Computed values

- tetragonal Li₂AuAsS₄ (space group No. 111): SevenNet-l3i5 (machine-learned potential) (remark: without LO-TO splitting) highest-frequency Γ mode without LO–TO splitting 338 cm⁻¹